Within HSE06, as a correction to r2SCAN+rVV10, the (001) surface of ZnMgK2As2 in #115 is found to have an ionisation energy by HSE06 of 1.93 eV and an electron affinity by HSE06 at the most stable face of 0.41 eV.

Within HSE06, as a correction to r2SCAN+rVV10, the (0001) surface of Cd7PbCl12F6 in #149 is found to have an ionisation energy by HSE06 of 8.96 eV and an electron affinity by HSE06 at the most stable face of 5.82 eV.

Within HSE06, as a correction to r2SCAN+rVV10, the (001) surface of VO5As in #85 is found to have an ionisation energy by HSE06 of 9.26 eV and an electron affinity by HSE06 at the most stable face of 5.45 eV.

Within HSE06, as a correction to r2SCAN+rVV10, the (0001) surface of V2Mg2O7 in #147 (remark: a learned potential puts a cut that couldn't be used 0.22 J/m² lower) is found to have an ionisation energy by HSE06 of 10.39 eV and an electron affinity by HSE06 at the most stable face of 6.83 eV.

The (100) surface of InPS4 in #82 was studied in HSE06, as a correction to r2SCAN, where its ionisation energy by HSE06 equals 7.13 eV and its electron affinity by HSE06 equals 3.63 eV.

The (112) surface of AlBa3HO4 in #140 was studied in HSE06, as a correction to r2SCAN+rVV10 (remark: about 2.1 eV more on a face of like energy), where its ionisation energy by HSE06 equals 3.43 eV and its electron affinity by HSE06 equals -1.67 eV.

Within HSE06, as a correction to r2SCAN+rVV10, the (11-20) surface of WZn3O6 in #148 (remark: about 0.8 eV more on a face of like energy) is found to have an ionisation energy by HSE06 of 7.05 eV and an electron affinity by HSE06 at the most stable face of 3.14 eV.

Within HSE06, as a correction to r2SCAN+rVV10, the (0001) surface of AgLiF6 in #163 is found to have an ionisation energy by HSE06 of 11.90 eV.

Within HSE06, as a correction to r2SCAN+U+rVV10, the (110) surface of Nb2NiO6 in #136 (remark: about 0.8 eV less on a face of like energy; the crystal distorts in a learned potential) is found to have an ionisation energy by HSE06 of 8.46 eV and an electron affinity by HSE06 at the most stable face of 4.85 eV.

Within HSE06, as a correction to r2SCAN, the (01-12) surface of InAuS2 in #166 is found to have an ionisation energy by HSE06 of 6.42 eV and an electron affinity by HSE06 of 4.60 eV.

The (001) surface of Mo3RbO9 in #5 (atoms: as cut) was studied in HSE06, as a correction to r2SCAN, where its ionisation energy by HSE06 equals 3.63 eV and its electron affinity by HSE06 equals 1.13 eV.

Within HSE06, as a correction to r2SCAN+rVV10, the (100) surface of Cu2Si2S5 in #36 (against: water) is found to have an ionisation energy by HSE06 of 5.81 eV and an electron affinity by HSE06 of 3.15 eV.